DFT results

r2SCAN+rVV10 predicts that KBa₇Bi₂SbTe₃ [P1] has a density ρ of 5.55 g/cm3, an energy above the lowest-energy combination of other phases of 18 meV atom⁻¹ and a cohesive energy of 3.83 eV per atom.

r2SCAN+rVV10 gives Cu₃NiTe₄ [I-42m] a density ρ of 6.56 g/cm3, an energy above the lowest-energy combination of other phases of 98 meV atom⁻¹, a cohesive energy of 3.45 eV per atom and a N(EF) of 0.74 per eV per atom.

DFT (r2SCAN) gives Sr₃Al(BO₃)₃ [R-3] a density ρ of 4.25 g/cm3, an energy above the lowest-energy combination of other phases of -9 meV atom⁻¹ and a cohesive energy of 6.40 eV per atom.

DFT-PBEsol gives TlGa26SbAs26 [F-43m] a density ρ of 5.44 g/cm3 and an energy above the lowest-energy combination of other phases of 21 meV atom⁻¹.

DFT (r2SCAN) gives TiSn₃Ge₄O₁₂ [P-1] a density ρ of 4.84 g/cm3, an energy above the lowest-energy combination of other phases of 42 meV atom⁻¹ and a cohesive energy of 5.05 eV per atom.

r2SCAN+D4 gives Sb₄Se₃ [R-3m] a density ρ of 5.98 g/cm3, an energy above the lowest-energy combination of other phases of 24 meV atom⁻¹ and a N(EF) of 0.07 per eV per atom.

DFT (r2SCAN) gives Ru(N2)2(CN)2 [Fmm2] a density ρ of 2.32 g/cm3, an energy above the lowest-energy combination of other phases of 88 meV atom⁻¹ and a cohesive energy of 5.50 eV per atom.

r2SCAN+rVV10 gives Na₂Li₄VSbS₈ [P-42m] a density ρ of 2.42 g/cm3 and a cohesive energy of 3.67 eV per atom.